First-principles data

Task: estimate the transition-state theory on HSE06-D3(BJ)//r2SCAN+rVV10 result for the reaction O-H* + ZrCp(NMe2)3 → O-Zr(C5H5)(NMe2)2* + HNMe2 (ZrCp(NMe2)3 = (cyclopentadienyl)tris(dimethylamido)zirconium) at a full inhibitor layer of butanethiol (bound by BuSH + OH* → C4H9S* + H2O; 3.3 per nm²) on amorphous HfO2 with 6.7 OH/nm² (1.19 nm² cell, gas at 10 Pa) (remark: not checked against measurements; a surface atom is drawn up, over an unknown barrier; from a constrained structure, not a true saddle; one patch of a glass that a learned potential made; with estimated vibrations).
Answer: log10 of the site-normalized net reaction rate in s⁻¹ at 150 °C, with competing channels neglected -16.6, log10 of the site-normalized net reaction rate in s⁻¹ at 250 °C, with competing channels neglected -14.4 and log10 of the site-normalized net reaction rate in s⁻¹ at 350 °C, with competing channels neglected -13.0

Q: What does HSE06-D3(BJ)//r2SCAN+rVV10 give for H2 adsorbed on amorphous WO3 with 4.1 OH per nm² (a model of tungsten's native oxide), carrying the product of O-H* + MoCp2H2 → O-MoH2(C5H5)* + CpH (1.46 nm² cell) (remark: not checked against measurements; one patch of a glass that a learned potential made)?
A: The molecular adsorption energy (negative if bound) is -0.13 eV.

Q: What does r2SCAN+rVV10 give for the reaction MoO2Cl2 → MoOCl2* + O* on Cu(100)(c(2×2))-Cl with Cl at θ = 0.5 in hollow sites of fourfold coordination (1.01 nm² cell) (remark: not checked against measurements)?
A: The ΔE_r for forming the adsorbed products from the non-interacting reactants is 1.37 eV.

Task: estimate the rev-vdW-DF2//r2SCAN+rVV10 result for the reaction O-H* + AsH3 → O-AsH2* + H2 (with that O pulled off the surface in the product's settled form, so that the unit has no bond to the surface) on amorphous Al2O3 with 7.2 OH/nm² (1.11 nm² cell) (remark: not checked against measurements; a product has no bond to the surface, and might desorb; includes a surface proton's move; one patch of a glass that a learned potential made; the slab has a lower form).
Answer: ΔE_r for forming the adsorbed products from the non-interacting reactants 0.32 eV, overall energy change of reaction from isolated reactants to isolated products 0.43 eV, reaction energy between isolated reactants and isolated products, surface annealed 0.07 eV and ΔE_des (gaseous product) 0.12 eV

Task: estimate the transition-state theory on r2SCAN+rVV10 result for tricarbonyl(1,3-cyclohexadiene)ruthenium adsorbed on a full inhibitor layer of 3-hexyne (bound by hexyne → C6H9* + ½ H2; 2.8 per nm²) on pristine (100) surface of TiN (1.78 nm² cell, gas at 10 Pa) (remark: not checked against measurements; with estimated vibrations).
Answer: log10(θ) at adsorption-desorption equilibrium for the intact molecule, 250 °C, reactions ignored -9.9

Q: What does transition-state theory on rev-vdW-DF2//r2SCAN+rVV10 give for bis(ethylbenzene)molybdenum adsorbed on bare cubic TaN(100), distorted (1.54 nm² cell) (remark: not checked against measurements; a structure isn't fully relaxed; its electronic state is in doubt; the adsorbed molecule has a nearly broken bond; the ideal slab's distortion is peculiar to this cell)?
A: The activation energy for molecular desorption from the Arrhenius equation at 250 °C is 1.17 eV, the log10[k_des,mol (s⁻¹)] at 150 °C is 5.1, the log10[k_des,mol (s⁻¹)] at 250 °C is 7.8, the log10[k_des,mol (s⁻¹)] at 350 °C is 9.6 and the log10[k_des,mol (s⁻¹)] at 450 °C is 10.9.

Task: estimate the transition-state theory on optB88-vdW//r2SCAN+rVV10 result for bis(ethylcyclopentadienyl)ruthenium adsorbed on a full inhibitor layer of 1,2-ethanedithiol (bound by ethanedithiol + NH2* → C2H5S2* + NH3; 3.4 per nm²) on amorphous Si3N4, surface groups: 4.3 NH2/nm² + 4.3 NH/nm² (1.16 nm² cell, gas at 10 Pa) (remark: not checked against measurements; crowded by its periodic images; one patch of a glass that a learned potential made; the reference layer relaxed to a lower form; the slab has a lower form; with estimated vibrations).
Answer: log10(θ) at adsorption-desorption equilibrium for the intact molecule, 250 °C, reactions ignored -6.0

Q: What does r2SCAN+rVV10 give for H2O adsorbed on a full inhibitor layer of trimethylamine (bound by NMe3 → C3H8N* + ½ H2; 3.4 per nm²) on bare W(110) (1.48 nm² cell) (remark: this method missed its lab check on layers' densities and losses)?
A: The molecular adsorption energy (negative if bound) is -0.35 eV.